First-principles data

trigonal MoSi$_{3}$C$_{4}$ (P3m1), +2.25% shear deformation between [11-20] and [1-100] / DFT (PBEsol) / density of electronic states g(E) within roughly 0.2 eV on either side of the Fermi level 0.269 states/eV per atom / E$_{strain}$ 1.649 meV atom⁻¹ / τ 2.565 GPa
trigonal TiSnSe$_{4}$ (P-3m1), (0001)-plane biaxial strain: +1.5%, cell clamped out of plane / PBE+D3(BJ) (remark: doubtful) / density of electronic states g(E) within roughly 0.2 eV on either side of the Fermi level 0.199 states/eV per atom
AlB2-type ThAl$_{2}$ / r²SCAN+rVV10 / density of electronic states g(E) within roughly 0.2 eV on either side of the Fermi level 0.200 states/eV per atom / mean magnitude of the group velocity on the Fermi surface 4.471 10⁵ m/s
cubic La$_{2}$FeTiS$_{6}$ (Fm-3m), at 4.5 GPa / DFT (PBE) (remark: doubtful) / density of electronic states g(E) within roughly 0.2 eV on either side of the Fermi level 0.206 states/eV per atom
Ti$_{2}$Te$_{3}$S, two-dimensional (2D) nanosheet / DFT (PBEsol) / density of electronic states g(E) within roughly 0.2 eV on either side of the Fermi level 0.630 states/eV per atom
Ti$_{5}$Al$_{2}$C$_{3}$ MAX phase, -2% isotropic strain within the (0001) plane / DFT (PBE) / density of electronic states g(E) within roughly 0.2 eV on either side of the Fermi level 0.352 states/eV per atom / E$_{strain}$ 12.89 meV atom⁻¹ / ⟨σ$_{∥}$⟩ (tension positive) -7.943 GPa
MnFe3 (Pmm2), -0.8% biaxial strain in the (010) plane / DFT (PBE) / density of electronic states g(E) within roughly 0.2 eV on either side of the Fermi level 1.176 states/eV per atom / mean magnitude of the group velocity on the Fermi surface 2.947 10⁵ m/s / E$_{strain}$ 2.796 meV atom⁻¹ / ⟨σ$_{∥}$⟩ (tension positive) -5.345 GPa
monoclinic Zr$_{5}$C$_{2}$N$_{3}$ (C2/m), uniaxially strained by +1.5% along [100], zero transverse strain / DFT (PBEsol) / density of electronic states g(E) within roughly 0.2 eV on either side of the Fermi level 0.280 states/eV per atom / E$_{strain}$ 3.994 meV atom⁻¹ / tension-positive uniaxial stress 7.058 GPa